Computed values

At the r2SCAN+rVV10 level, a free-standing HfO2 slab (parent phase: polar orthorhombic Pca21, orientation: (001), cation layers: 6) (polar axis along c, 1×2 cell of 52 Å² with 1 Ba on Hf sites in the middle layers, 1 O vacancy, and 2 each of OH⁻ added on the positive face and H⁺ on the negative face) (remark: not checked against measurements; the doped film is only metastable; includes a lasting rearrangement of the host) shows a mean effective coordination number (ECoN) of Ba of 8.7, a ⟨d_bond⟩ of Ba of 2.689 Å, an average Bader charge of Ba of 1.54 e, a min. V_O–Ba spacing of 1.63 Å and a mean bond-vector change far from the dopant atoms of 0.16 Å.